- PtAg3 (space group Pm-3m), +3% uniaxial strain along [111], other dimensions held: r²SCAN (remark: doubtful: differences from other cells or methods may come from unequal k-meshes, smearings or other settings) lowest optical phonon at the zone centre (negative if imaginary) 99.15 cm⁻¹
- GaCuSTe (space group I2₁2₁2₁): PET-OMAD-S (machine-learned potential) (remark: without LO-TO splitting) highest zone-center phonon 295 cm-1
- aluminum niobate (space group P2/c), (100) in-plane biaxial strain of +2%: PET-MAD-S 1.6+D3(BJ) (machine-learned potential) energy relative to the unstrained cell 7.518 meV/atom, mean in-plane stress, positive in tension 6.077 GPa
- Ba2V2Se2OF2 (space group I4/mmm), +1.5% uniaxial strain along [100]: r²SCAN+D3(BJ) (remark: not the ground state) magnetic moment 0.7 μB/atom
- cadmium nickel tin selenide CdNiSnSe₄ (space group I4̄): GGA-PBEsol (remark: not the ground state; without LO-TO splitting) highest zone-center phonon 238 cm-1
- Sc₃RuAg₂ intermetallic (space group P4/mmm), under uniaxial strain of +2% in the [001] direction, other dimensions fixed: GGA-PBEsol density of states within about 0.2 eV of the Fermi level 0.724 states/eV per atom, energy relative to the unstrained cell 3.085 meV/atom, uniaxial stress, positive in tension 2.484 GPa
- Ti₅Sn intermetallic (space group Cmmm): r²SCAN lowest optical phonon at the zone centre (negative if imaginary) 138.8 cm⁻¹
- TiNbSnC (space group P-3m1): PET-OMat-S (machine-learned potential) bulk modulus 142 GPa
- yttrium zirconium phosphide Y₂ZrP₃ (space group Fmmm): vdW-DF2 volume 23 Å³/atom
- Hg₂CdSeTe₂ (space group I4̄m2): PET-OMAD-S (machine-learned potential) elastic constant C44 19.18 GPa, Poisson's ratio (Hill average) 0.360, longitudinal speed of sound in a polycrystal 2.901 km/s, transverse speed of sound in a polycrystal 1.357 km/s, elastic Debye temperature 142.5 K
- Ta₃Tl intermetallic (space group P4/mmm), under an applied pressure of 1.5 GPa: HSE theoretical band gap 0.0 eV
- calcium platinum selenide Ca₂PtSe (space group R3̄m): GGA-PBEsol (remark: without LO-TO splitting) highest zone-center phonon 252 cm-1
- La2LuO3 (space group P-3m1): MACE-MPA-0 (machine-learned potential) (remark: without LO-TO splitting) highest zone-center phonon 365 cm-1
- KSrRhF6 (space group P312), +1.5% biaxial strain in the (11-20) plane: r²SCAN lowest optical phonon at the zone centre (negative if imaginary) -52.66 cm⁻¹, mean electronic relative permittivity 2.270, long-wavelength refractive index (mean over directions) 1.507
- Y2InSn (space group Amm2): PET-OMAD-S (machine-learned potential) formation energy -0.7 eV/atom
- Sc₂S₂Se (space group Immm): optB88-vdW formation energy -2.0 eV/atom